harmonic transition-state theory on optB88-vdW//rev-vdW-DF2 run on the reaction CCHCCHCH(C)O* → CCHCCCH(C)O* + H* on Ru(10-15) (remark: the same calculation in rev-vdW-DF2 missed its lab check on barriers) finished: log10 of the forward rate constant in s⁻¹ at 200 °C = 4.7, log10 of the forward rate constant in s⁻¹ at 300 °C = 6.4, log10 of the forward rate constant in s⁻¹ at 400 °C = 7.5, log10 of the reverse rate constant in s⁻¹ at 300 °C, per site at unit coverages = 6.7
harmonic transition-state theory on optB88-vdW//rev-vdW-DF2 run on bond scission in Ta(HCl)(NH)Cl3* to give Ta(NH)Cl3* and HCl* on the N-terminated ε-TaN(10-11) slab (remark: the same calculation in rev-vdW-DF2 missed its lab check on barriers; a reactant or product has no intact minimum) finished: log10 of the forward rate constant in s⁻¹ at 200 °C = 12.5, log10 of the forward rate constant in s⁻¹ at 300 °C = 12.6, log10 of the forward rate constant in s⁻¹ at 400 °C = 12.7
harmonic transition-state theory on r²SCAN+rVV10//rev-vdW-DF2 run on SiH2Br(ads) → SiH2(ads) + Br(ads) on Si-terminated NbSi2(10-12) (remark: the same calculation in rev-vdW-DF2 missed its lab check on barriers; no saddle, as the path falls straight to the products) finished: log10 of the forward rate constant in s⁻¹ at 200 °C = 9.4, log10 of the forward rate constant in s⁻¹ at 300 °C = 10.0, log10 of the forward rate constant in s⁻¹ at 400 °C = 10.4, log10 of the reverse rate constant in s⁻¹ at 300 °C, per site at unit coverages = 4.5
harmonic transition-state theory on rev-vdW-DF2 run on the reaction Al(CH3)Cl2* → AlCl2* + CH3* on Al-terminated Al3Ta(110) (remark: this method missed its lab check on barriers; the saddle has no imaginary mode on a rigid slab) finished: log10 of the forward rate constant in s⁻¹ at 200 °C = 3.8, log10 of the forward rate constant in s⁻¹ at 300 °C = 5.3, log10 of the forward rate constant in s⁻¹ at 400 °C = 6.4, log10 of the reverse rate constant in s⁻¹ at 300 °C, per site at unit coverages = 10.1, log10 of the reactive sticking coefficient at 300 °C = 0.0
harmonic transition-state theory on RPBE//rev-vdW-DF2 run on reaction Al(dmap)I2* → Al(dmap)I* + I* on Al-terminated θ-CuAl2(001), dmap: 1-dimethylamino-2-propoxide finished: log10 of the forward rate constant in s⁻¹ at 200 °C = 12.2, log10 of the forward rate constant in s⁻¹ at 300 °C = 12.2, log10 of the forward rate constant in s⁻¹ at 400 °C = 12.2, log10 of the reverse rate constant in s⁻¹ at 300 °C, per site at unit coverages = 10.4, log10 of the reactive sticking coefficient at 300 °C = -1.2
harmonic transition-state theory on optB88-vdW//rev-vdW-DF2 run on CH3CH* dissociation into CH3* and CH* on Ir(211) (remark: the same calculation in rev-vdW-DF2 missed its lab check on barriers) finished: log10 of the forward rate constant in s⁻¹ at 200 °C = 2.4, log10 of the forward rate constant in s⁻¹ at 300 °C = 4.2, log10 of the forward rate constant in s⁻¹ at 400 °C = 5.5, log10 of the reverse rate constant in s⁻¹ at 300 °C, per site at unit coverages = 1.9
harmonic transition-state theory on optB88-vdW//rev-vdW-DF2 run on the reaction AlH(CH3)I* → Al(CH3)I* + H* on Al-terminated Al3Ti(110) (remark: the same calculation in rev-vdW-DF2 missed its lab check on barriers) finished: log10 of the forward rate constant in s⁻¹ at 200 °C = 9.5, log10 of the forward rate constant in s⁻¹ at 300 °C = 10.2, log10 of the forward rate constant in s⁻¹ at 400 °C = 10.6, log10 of the reverse rate constant in s⁻¹ at 300 °C, per site at unit coverages = 10.5, log10 of the reactive sticking coefficient at 300 °C = 0.0
harmonic transition-state theory on RPBE//rev-vdW-DF2 run on loss of one H atom from adsorbed CH3C(CH3)OH to the Rh(111) surface, leaving CH3C(CH3)O* and H* finished: log10 of the forward rate constant in s⁻¹ at 200 °C = 6.7, log10 of the forward rate constant in s⁻¹ at 300 °C = 7.8, log10 of the forward rate constant in s⁻¹ at 400 °C = 8.6, log10 of the reverse rate constant in s⁻¹ at 300 °C, per site at unit coverages = 5.4
harmonic transition-state theory on rev-vdW-DF2 run on the reaction CH2CH* → CH2C* + H* on Si-terminated C54-TiSi2(111) (remark: this method missed its lab check on barriers) finished: log10 of the forward rate constant in s⁻¹ at 200 °C = 2.6, log10 of the forward rate constant in s⁻¹ at 300 °C = 4.5, log10 of the forward rate constant in s⁻¹ at 400 °C = 5.8, log10 of the reverse rate constant in s⁻¹ at 300 °C, per site at unit coverages = 6.3
harmonic transition-state theory on r²SCAN+rVV10//rev-vdW-DF2 run on the reaction Al(CH3)I2* → Al(CH3)I* + I* on Cu(111) (remark: the same calculation in rev-vdW-DF2 missed its lab check on barriers) finished: log10 of the forward rate constant in s⁻¹ at 200 °C = 12.3, log10 of the forward rate constant in s⁻¹ at 300 °C = 12.3, log10 of the forward rate constant in s⁻¹ at 400 °C = 12.4, log10 of the reactive sticking coefficient at 300 °C = 0.0
harmonic transition-state theory on r²SCAN+rVV10//rev-vdW-DF2 run on CH2CHCH2* + O* → CH2CHCH* + OH* on Mo(110) (remark: the same calculation in rev-vdW-DF2 missed its lab check on barriers) finished: log10 of the forward rate coefficient in s⁻¹ per surface site at 200 °C, for unit coverages of the reactants = -0.9, log10 of the forward rate coefficient in s⁻¹ per surface site at 300 °C, for unit coverages of the reactants = 1.5, log10 of the forward rate coefficient in s⁻¹ per surface site at 400 °C, for unit coverages of the reactants = 3.3, log10 of the reverse rate constant in s⁻¹ at 300 °C, per site at unit coverages = 8.1
harmonic transition-state theory on rev-vdW-DF2 run on elementary step Ti(CH3CH(CH3)O)(NH2)* → Ti(NH2)* + CH3CH(CH3)O* over N–Ti-terminated TiN(100) (remark: this method missed its lab check on barriers; the saddle has no imaginary mode on a rigid slab) finished: log10 of the forward rate constant in s⁻¹ at 200 °C = -11.1, log10 of the forward rate constant in s⁻¹ at 300 °C = -7.0, log10 of the forward rate constant in s⁻¹ at 400 °C = -4.2, log10 of the reverse rate constant in s⁻¹ at 300 °C, per site at unit coverages = 8.3
harmonic transition-state theory on optB88-vdW//rev-vdW-DF2 run on cyclo[C(CHCH3)CHCHCHCH](ads) + O(ads) → cyclo[C(CHCH2)CHCHCHCH](ads) + OH(ads) on Co(0001) (remark: the same calculation in rev-vdW-DF2 missed its lab check on barriers) finished: log10 of the forward rate coefficient in s⁻¹ per surface site at 200 °C, for unit coverages of the reactants = 2.1, log10 of the forward rate coefficient in s⁻¹ per surface site at 300 °C, for unit coverages of the reactants = 4.0, log10 of the forward rate coefficient in s⁻¹ per surface site at 400 °C, for unit coverages of the reactants = 5.3, log10 of the reverse rate constant in s⁻¹ at 300 °C, per site at unit coverages = 4.7
harmonic transition-state theory on rev-vdW-DF2 run on dissociation step Mo(NH2)Br(ad) → MoBr(ad) + NH2(ad) on β-Mo2N(001) with mixed Mo/N termination (remark: this method missed its lab check on barriers; the program warned about an electronic state) finished: log10 of the forward rate constant in s⁻¹ at 200 °C = 0.9, log10 of the forward rate constant in s⁻¹ at 300 °C = 3.1, log10 of the forward rate constant in s⁻¹ at 400 °C = 4.6, log10 of the reverse rate constant in s⁻¹ at 300 °C, per site at unit coverages = 8.8
harmonic transition-state theory on r²SCAN+rVV10//rev-vdW-DF2 run on CoH(PF3)2* → CoH(PF3)* + PF3* on Si-terminated CoSi2(111) (remark: the same calculation in rev-vdW-DF2 missed its lab check on barriers) finished: log10 of the forward rate constant in s⁻¹ at 200 °C = 4.8, log10 of the forward rate constant in s⁻¹ at 300 °C = 6.1, log10 of the forward rate constant in s⁻¹ at 400 °C = 7.1, log10 of the reverse rate constant in s⁻¹ at 300 °C, per site at unit coverages = -2.2
harmonic transition-state theory on RPBE//rev-vdW-DF2 run on dissociation of adsorbed Mo(OH)Cl4 into MoOCl4* and H* on Si-terminated t-MoSi2(112) (tetragonal) finished: log10 of the forward rate constant in s⁻¹ at 200 °C = 3.5, log10 of the forward rate constant in s⁻¹ at 300 °C = 5.2, log10 of the forward rate constant in s⁻¹ at 400 °C = 6.4
harmonic transition-state theory on r²SCAN+rVV10//rev-vdW-DF2 run on the reaction Al(CH3CH(CH2)CH3)Br2* → AlBr2* + CH3CH(CH2)CH3* on Al-terminated γ-TiAl(110) (remark: the same calculation in rev-vdW-DF2 missed its lab check on barriers; the saddle has no imaginary mode on a rigid slab; the slab's lower magnetic state isn't used) finished: log10 of the forward rate constant in s⁻¹ at 200 °C = 8.8, log10 of the forward rate constant in s⁻¹ at 300 °C = 9.4, log10 of the forward rate constant in s⁻¹ at 400 °C = 9.8, log10 of the reverse rate constant in s⁻¹ at 300 °C, per site at unit coverages = 11.6, log10 of the reactive sticking coefficient at 300 °C = 0.0
harmonic transition-state theory on optB88-vdW//rev-vdW-DF2 run on bond scission of adsorbed SiH3SiH that gives SiH3* and SiH* on Si-terminated WSi2(112) with the tetragonal crystal structure (remark: the same calculation in rev-vdW-DF2 missed its lab check on barriers) finished: log10 of the forward rate constant in s⁻¹ at 200 °C = 5.6, log10 of the forward rate constant in s⁻¹ at 300 °C = 6.8, log10 of the forward rate constant in s⁻¹ at 400 °C = 7.7, log10 of the reverse rate constant in s⁻¹ at 300 °C, per site at unit coverages = 4.3
harmonic transition-state theory on rev-vdW-DF2 run on loss of one N atom from adsorbed NHN to the W(110) surface, leaving NH* and N* (remark: this method missed its lab check on barriers) finished: log10 of the forward rate constant in s⁻¹ at 200 °C = 11.7, log10 of the forward rate constant in s⁻¹ at 300 °C = 12.0, log10 of the forward rate constant in s⁻¹ at 400 °C = 12.2, log10 of the reverse rate constant in s⁻¹ at 300 °C, per site at unit coverages = -8.7
harmonic transition-state theory on rev-vdW-DF2 run on AlF3* → AlF2* + F* on Al/Ir-terminated IrAl(110) (remark: this method missed its lab check on barriers) finished: log10 of the forward rate constant in s⁻¹ at 200 °C = 5.1, log10 of the forward rate constant in s⁻¹ at 300 °C = 6.5, log10 of the forward rate constant in s⁻¹ at 400 °C = 7.5, log10 of the reverse rate constant in s⁻¹ at 300 °C, per site at unit coverages = 11.5, log10 of the reactive sticking coefficient at 300 °C = 0.0
harmonic transition-state theory on rev-vdW-DF2 run on reaction N2* → 2 N* on Si-terminated TiSi(210) (axes b < c < a) (remark: this method missed its lab check on barriers) finished: log10 of the forward rate constant in s⁻¹ at 200 °C = 2.9, log10 of the forward rate constant in s⁻¹ at 300 °C = 4.4, log10 of the forward rate constant in s⁻¹ at 400 °C = 5.4, log10 of the reverse rate constant in s⁻¹ at 300 °C, per site at unit coverages = -9.3, log10 of the reactive sticking coefficient at 300 °C = -5.0
harmonic transition-state theory on RPBE//rev-vdW-DF2 run on the reaction TaI* + H* → Ta* + HI* on Si-terminated TaSi2(10-12) finished: log10 of the forward rate coefficient in s⁻¹ per surface site at 200 °C, for unit coverages of the reactants = -14.3, log10 of the forward rate coefficient in s⁻¹ per surface site at 300 °C, for unit coverages of the reactants = -9.5, log10 of the forward rate coefficient in s⁻¹ per surface site at 400 °C, for unit coverages of the reactants = -6.1, log10 of the reverse rate constant in s⁻¹ at 300 °C, per site at unit coverages = 12.4